glassy Mo–Ti–W–B (44 at.% Mo, 10 at.% Ti, 6 at.% W and 40 at.% B); DFT-r2SCAN (remark: a learned potential made the glass; this method failed its lab check); κ_tot at 100 K: 1.93 W/(m·K); κ_tot at 150 K: 2.75 W/(m·K); κ_tot at 200 K: 3.51 W/(m·K); κ_tot at 250 K: 4.26 W/(m·K); κ_tot at 400 K: 6.53 W/(m·K); κ_tot at 500 K: 8.09 W/(m·K)